Calculated properties

Task: estimate the LAK on r2SCAN geometries result for a Zn atom (bonded to 3 O; to 4 O without the defect; 2.79 Å from the defect) at an O vacancy (charge +2; the missing O was bonded to 2 In and 2 Zn; nearest metals In at 2.2 Å, In at 2.3 Å, Zn at 2.4 Å, Zn at 2.8 Å and Zn at 3.0 Å) in amorphous 3:1:1 indium-gallium-zinc oxide (remark: such values missed their lab check; a learned potential made the glass).
Answer: nuclear quadrupole coupling constant C_Q of ⁶⁷Zn 50.7 MHz

Q: What does DLPNO-CCSD(T)/CBS//B3LYP-D4 plus ωB97M-V/SMD solvation give for aqueous-phase Si–Cl bond cleavage by H2O in a Si(SiH3)3–Cl cluster representing silicon after halogen etching (in neat water with 3 additional explicit waters, associative route) (remark: this method missed its lab check; no saddle was found, so a constrained structure stands in for it)?
A: The first transition-state free energy referenced to the reactants at infinite separation (silicon–oxygen bond formation, 25 °C) is 26.9 kJ mol⁻¹.

Task: estimate the optB88-vdW//rev-vdW-DF2 result for MoOF* dissociation to MoF* + O* on C/Mo(110) with 8.9 C atoms/nm² (simulation cell of 1.12 nm² in the surface plane) (remark: the same calculation in rev-vdW-DF2 missed its lab check on clean surfaces' barriers; the layer has a lower arrangement that the search missed; the surface itself rearranges; the layer rearranges into a higher form than its reference, and a lower one may exist; may include a further rebuilding of the surface).
Answer: transition-state energy relative to that on the clean surface, both referenced to the gas phase -1.29 eV

Task: estimate the r²SCAN result for As solute atom at an P lattice site, coherent TB on (111), in indium monophosphide (#216) (rotational twin, defect charge q = 0) (remark: not checked against measurements).
Answer: E_seg at the site nearest the fault plane, negative for binding -0.002 eV and change in fault energy per 1% of sites, estimated for a dilute random solid solution 0.0 mJ/m²